Within PBEsol (partly with r²SCAN force constants) + T-matrix and Boltzmann transport, a beryllium dopant on an indium site (Be$_{\mathrm{In}}$) in indium phosphide (charge -1, no free-carrier scattering, 1e20 defects/cm³) (remark: the same calculation in r2SCAN missed its lab check on dopants that give free carriers; the defect's scattering is probably a little low) is found to have a lattice thermal conductivity at 300 K (with only the defect's force-constant change) of 34.0 W/(m K).

Within HSE06 (partly with r²SCAN force constants) + T-matrix and Boltzmann transport, a bismuth dopant on a silicon site (Bi$_{\mathrm{Si}}$) in 4H-silicon carbide (4H polytype, hexagonal (h) Si site, charge +1, no free-carrier scattering, 1e20 defects/cm³, averaged over directions) (remark: the same calculation in r2SCAN missed its lab check on dopants that give free carriers; from a small supercell, whose images affect the defect strongly) is found to have a lattice thermal conductivity at 300 K (with only the defect's mass change) of 139 W/(m K).

Within r²SCAN + T-matrix and Boltzmann transport, P on O's site in α-Al2O3 (R-3c) (neutral, 1 unpaired electron, 1e20 defects/cm³) (remark: this method missed its lab check; leaves out scattering by the defect's spin or reorientation) is found to have a lattice thermal conductivity at 300 K (perpendicular to c) of 29.3 W/(m K) and a lattice thermal conductivity at 300 K (along c) of 29.9 W/(m K).

Within HSE06 (partly with r²SCAN force constants) + T-matrix and Boltzmann transport, a titanium dopant on a tin site (Ti$_{\mathrm{Sn}}$) in rutile tin dioxide (P4$_{2}$/mnm, No. 136) (neutral, 1e20 defects/cm³, averaged over directions) (remark: the same calculation in r2SCAN missed its lab check) is found to have a lattice thermal conductivity at 300 K (free paths limited by boundaries to 20 nm) of 11.5 W/(m K), a lattice thermal conductivity at 300 K (free paths limited by boundaries to 100 nm) of 21.7 W/(m K) and a lattice thermal conductivity at 300 K (free paths limited by boundaries to 1000 nm) of 34.1 W/(m K).

Hf on Si's site in β-Si3N4 (P63/m) (neutral, averaged over directions) was studied in r²SCAN + T-matrix and Boltzmann transport (remark: this method missed its lab check; rough, as it's largely extrapolated to long waves; this method makes the pure crystal's conductivity far too high), where its lattice thermal conductivity at 300 K (1e21 defects/cm³) equals 16.6 W/(m K).

Oxygen at a substitutional site (O$_{\mathrm{C}}$) in cubic diamond (carbon) (charge -2, no free-carrier scattering, 1e20 defects/cm³) was studied in r²SCAN + T-matrix and Boltzmann transport (remark: this method missed its lab check on dopants that give free carriers), where its lattice thermal conductivity at 300 K (free paths limited by boundaries to 20 nm) equals 60.8 W/(m K), its lattice thermal conductivity at 300 K (free paths limited by boundaries to 100 nm) equals 156 W/(m K) and its lattice thermal conductivity at 300 K (free paths limited by boundaries to 1000 nm) equals 306 W/(m K).

Within r²SCAN + T-matrix and Boltzmann transport, Hf on Ge's site in rutile GeO2 (P42/mnm) (neutral, 1e20 defects/cm³) (remark: this method missed its lab check) is found to have a lattice thermal conductivity at 300 K (perpendicular to c) of 31.4 W/(m K) and a lattice thermal conductivity at 300 K (along c) of 50.0 W/(m K).

Within r²SCAN + T-matrix and Boltzmann transport, Sb on Zn's site in wurtzite ZnO (P63mc) (charge +1, no free-carrier scattering, 1e20 defects/cm³, averaged over directions) (remark: this method missed its lab check on dopants that give free carriers) is found to have a lattice thermal conductivity at 300 K (with only the defect's mass change) of 39.9 W/(m K).